Calculated properties

Q: What does HSE12s give for CuRuMg₂ (P4/mmm)?
A: The density of states within about 0.4 eV of the Fermi level is 0.334 states/eV per atom.

Task: estimate the mBEEF result for CoSi₂ (I4/mcm).
Answer: density of states within about 0.4 eV of the Fermi level 0.329 states/eV per atom

Q: What does r2SCAN+SOC give for HgAgHf₄N₂ (P-6m2) (1 + 1 superlattice)?
A: The density of states within about 0.4 eV of the Fermi level is 0.387 states/eV per atom.

Q: What does LAK give for B8 AlAs?
A: The density of states within about 0.4 eV of the Fermi level is 0.163 states/eV per atom.

Task: estimate the r2SCAN meta-GGA result for ordered Ba₀.₅Ca₀.₅Mg₀.₇₅Cd₀.₂₅ (Fmmm) (1 + 1 superlattice).
Answer: density of states within about 0.4 eV of the Fermi level 0.816 states/eV per atom

Q: What does r2SCAN meta-GGA give for Zn₃CoMg₂ (R-3m)?
A: The density of states within about 0.4 eV of the Fermi level is 0.444 states/eV per atom.

Task: estimate the HSE06 hybrid DFT result for AgAl (P-6m2) (1 + 1 superlattice).
Answer: density of states within about 0.4 eV of the Fermi level 0.210 states/eV per atom, shear modulus (Hill average) 38.40 GPa, Young's modulus (Hill average) 101.4 GPa, Poisson's ratio (Hill average) 0.320, longitudinal speed of sound in a polycrystal 4.653 km/s and transverse speed of sound in a polycrystal 2.393 km/s

Task: estimate the DFT (PBEsol) result for Ba2Sr2Pt2AuZn (P3m1) (4 + 4 superlattice) (remark: doubtful: differences from other cells or methods may come from unequal k-meshes, smearings or other settings).
Answer: density of states within about 0.4 eV of the Fermi level 0.699 states/eV per atom